Simulation summary

Cs2CN2 (Immm) by r2SCAN+rVV10 → formation energy -0.61 eV per atom
monoclinic Y6IrSe3S2 (C2/m), recoil-free γ-ray resonance absorption by iridium-193 by r²SCAN → isomer shift (IS) at the Ir site relative to Ir metal 3.33 mm/s
monoclinic SrAuSbTe3 (P21/m) by r2SCAN with spin–orbit coupling → SOC-induced valence-band spin splitting 0.00 meV, spin-splitting coefficient αVB 0.00 eV Å, conduction-electron spin splitting 0.00 meV, CB spin-splitting coefficient α 0.00 eV Å
trigonal Ti10GeBi6 (P-31m) by r²SCAN → calculated E_gap with SO coupling 0.00 eV
Zr4Ge3Si (Pm) by r²SCAN → 46 component of the elastic stiffness tensor in Voigt notation 2.6 GPa
cubic NbFe4Cu (F-43m) by r²SCAN → absorption cross section per unit volume of a small sphere in water from 400 to 700 nm 12 μm²/μm³, absorption cross section per unit volume of a small sphere in water from 700 to 1350 nm 3.7 μm²/μm³
monoclinic ScPt2Al2 (P21/m) by r²SCAN → colour parameter L* 77, CIELAB red-green coordinate a* -1, colour coordinate b* 6, chroma (C*ab) 6
LaYCo17 (R3m) by r²SCAN → ρλ along the worst axis 19.1 ×10⁻¹⁶ Ω m², current spin polarization 83 %
triclinic BaSrGdNbO6 (P-1) by r²SCAN → magnitude of CQ(Sr) 50.2 MHz, Sr NQR frequency ν_NQR (highest line) 8.29 MHz
rhombohedral SrBi2SnS6 (R3) by r2SCAN+rVV10 → mn* parallel to the (001) plane 1.4 m_0, electron m* (∥ c) 1.6 m_0
Ba3InRhO6 (R-3c) by r2SCAN with spin–orbit coupling → SOC-induced valence-band spin splitting 0.00 meV, spin-splitting coefficient αVB 0.00 eV Å, conduction-electron spin splitting 0.00 meV, CB spin-splitting coefficient α 0.00 eV Å
HgZnSe2 (Pmn21) by r2SCAN+rVV10 → ΔE(VB1–VB2) 0.05 eV
orthorhombic TaMo7 (Immm) by r²SCAN → 11 component of the elastic stiffness tensor in Voigt notation 481 GPa, 12 component of the elastic stiffness tensor in Voigt notation 157 GPa, 13 component of the elastic stiffness tensor in Voigt notation 157 GPa, 22 component of the elastic stiffness tensor in Voigt notation 421 GPa, 23 component of the elastic stiffness tensor in Voigt notation 218 GPa, 33 component of the elastic stiffness tensor in Voigt notation 415 GPa
HfCrC (P-62m) by r²SCAN → magnitude of CQ(Cr) 6.63 MHz, Cr NQR frequency ν_NQR (highest line) 3.32 MHz
orthorhombic Sc6Mg5Ga (Cmmm) by r²SCAN → mean Bader effective charge QB of Sc 1.02 e, mean Bader effective charge QB of Ga -2.76 e
hexagonal YVO3 (P63cm) by r2SCAN+U → average Bader volume per Y atom 11.9 Å^3, average Bader volume per V atom 9.3 Å^3, average Bader volume per O atom 13.9 Å^3
rhombohedral Ag6MgF8 (R-3) by r2SCAN shifted to the HSE06 gap → calculated offset of the absorption onset above the band gap 0.37 eV, direct optical absorption onset E_onset at 10 μm⁻¹ 4.27 eV, direct optical absorption coefficient α at λ = 589 nm 0.00 per μm, maximum theoretical PV efficiency for a 0.5-micrometer-thick absorber (direct absorption only) 7.5 %
Pt12Si5 (P4/n) by r²SCAN → formation energy -0.61 eV per atom
trigonal Nb2VSe2S4 (P3m1) by r2SCAN+rVV10 → mean Bader effective charge QB of Nb 1.73 e, mean Bader effective charge QB of V 1.36 e, mean Bader effective charge QB of Se -0.67 e, mean Bader effective charge QB of S -0.87 e
tetragonal Pd4CuAgAu2 (P4/mmm) by HSE → calculated band gap 0.00 eV
orthorhombic MgCdPdO4 (Imma) by r2SCAN shifted to the HSE06 gap → calculated offset of the absorption onset above the band gap 0.38 eV, direct optical absorption onset E_onset at 10 μm⁻¹ 3.41 eV, direct optical absorption coefficient α at λ = 589 nm 0.00 per μm, maximum theoretical PV efficiency for a 0.5-micrometer-thick absorber (direct absorption only) 8.2 %
cubic ordered Ta0.5Nb0.5Co2 (F-43m) by r²SCAN → Co–Co nearest-neighbor distance 2.39 Å, minimum niobium–cobalt bond distance d_min 2.81 Å, minimum tantalum–cobalt bond distance d_min 2.81 Å
orthorhombic Ti3Mo2Pt (Cmmm) by r²SCAN → width of the hyperbolic region 0.00 eV, interband ε2 averaged over 800–2500 nm 56
monoclinic CsSrRhO3 (C2/m) by r²SCAN → formation energy -1.76 eV per atom
trigonal TaCr3Ga2C2 (P3m1) by r²SCAN → average Bader volume per Ta atom 13.8 Å^3, average Bader volume per Cr atom 9.8 Å^3, average Bader volume per Ga atom 18.2 Å^3, average Bader volume per C atom 10.4 Å^3
Hf2Pd (Fd-3m) by r²SCAN → imaginary part of the dielectric constant due to interband transitions at 0.5 eV 74, imaginary part of the dielectric constant due to interband transitions at 0.75 eV 42, imaginary part of the dielectric constant due to interband transitions at 1 eV 30, imaginary part of the dielectric constant due to interband transitions at 1.25 eV 27, imaginary part of the dielectric constant due to interband transitions at 1.5 eV 19, imaginary part of the dielectric constant due to interband transitions at 2 eV 18
monoclinic FeAsO (P21/c) by r²SCAN → Fermi-level DOS projected onto Fe 3d orbitals (per eV per Fe atom) 0.36, Fermi-level DOS projected onto As 4s orbitals (per eV per As atom) 0.020, Fermi-level DOS projected onto As 4p orbitals (per eV per As atom) 0.14, Fermi-level DOS projected onto O 2p orbitals (per eV per O atom) 0.075
Au3Sn2 (Fdd2), 119Sn Mössbauer spectrum by r²SCAN → isomer shift (IS) at the Sn site relative to CaSnO3 or SnO2 2.68 mm/s, electric quadrupole splitting at the tin nucleus 0.25 mm/s, zz component of the Sn electric-field-gradient tensor in its principal axis system -2.66 ×10²¹ V/m², quadrupole asymmetry parameter for tin 0.86
hexagonal Nb2GaB (P63/mmc) by r²SCAN → spectral reflectance R(λ) at 450 nm 47 %, spectral reflectance R(λ) at 550 nm 45 %, spectral reflectance R(λ) at 633 nm 47 %, spectral reflectance R(λ) at 650 nm 47 %
trigonal La3ZnIn2 (P-3m1) by r²SCAN → real dielectric function ε1(633 nm) -1.6, dielectric loss factor ε″ at 633 nm wavelength 23
hexagonal La3TiSb5 (P63/mcm) by r2SCAN+rVV10 → absorption cross section per unit volume of a small sphere in water from 400 to 700 nm 13 μm²/μm³, absorption cross section per unit volume of a small sphere in water from 700 to 1350 nm 4.6 μm²/μm³
La2Au2Zn3 (C2/m) by r²SCAN → spectral reflectance R(λ) at 450 nm 50 %, spectral reflectance R(λ) at 550 nm 61 %, spectral reflectance R(λ) at 633 nm 65 %, spectral reflectance R(λ) at 650 nm 66 %